[DFT (PBEsol)] InAlS3 in R3c: Debye temperature derived from elastic moduli = 383.8 K
[HSE06 hybrid DFT] In₂Pd in Fm3̄m: volume = 21.9 Å³ per atom
[PBEsol+D3] Al₄As₃Ga₂Sb₃ in P3m1 (remark: doubtful: it includes the strain energy of another functional's geometry): E_f = -0.20 eV per atom
[DFT (PBEsol)] Hg₃Se₅Sn₂ in I4/mmm: E_f = -0.26 eV per atom
[PET-OMat-S (machine-learned potential)] Ag₅AlCaGa in Cmcm: G_H = 16.08 GPa, Young's modulus (Voigt–Reuss–Hill average) = 44.51 GPa, ν_VRH = 0.384, polycrystalline P-wave velocity = 3.399 km s⁻¹, transverse wave speed c_T in a polycrystalline solid = 1.475 km s⁻¹, Debye temperature derived from elastic moduli = 185.9 K
[DFT (PBEsol)] perovskite FeO₃Sr, +1% biaxial strain in the (111) plane: volume = 11.1 Å³ per atom
[SevenNet-0 (machine-learned potential)] ordered LiCNSe₀.₅S₀.₅ in P1, P1 order with 67% unlike pairs: E_f = -0.37 eV per atom
[SevenNet-0 (machine-learned potential)] O₈Sr₃Ta₂ in R3̄m (remark: without LO-TO splitting): top zone-centre optical mode = 868 cm-1
[rVV10] C₂₄H₁₅F₆O₈PSe₈ in P1̄: G_H = 7.70 GPa, Young's modulus (Voigt–Reuss–Hill average) = 20.40 GPa, ν_VRH = 0.325
[HSE06 hybrid DFT] SnTe in Pm-3m (remark: doubtful: it includes the strain energy of another functional's geometry): E_f = 0.01 eV per atom [measured: SnTe (Fm-3m): formation enthalpy = -61.9 kJ/mol (298.15 K)]
[HSE06 hybrid DFT] CdSe in P4₂/mnm: computed VBM–CBM gap = 1.67 eV [measured: CdSe (P63mc): band gap = 1.74 eV (300 K)]
[HSE06 hybrid DFT] NaZnAs in P63/mmc: volume = 22.1 Å³ per atom
[DFT (PBEsol)] Bi₂Cs in Fd3̄m: volume = 37.0 Å³ per atom
[SCAN] Ag₃HfRhTi in P4mm: total magnetic moment per atom = 0.11 μ_B/atom
[r2SCAN meta-GGA] Cd2SnHg3Te6 in Cm, at 2 GPa: a = 14.23 Å, cell parameter along the b axis = 4.280 Å, lattice parameter c = 12.14 Å, D_calc = 8.512 g/cm3, average nearest-neighbour interatomic distance = 2.986 Å, shortest center-to-vertex distance in the Sn coordination polyhedron = 2.998 Å
[PET-OMat-S (machine-learned potential)] BeS₅Zn₄ in R3m: E_f = -0.84 eV per atom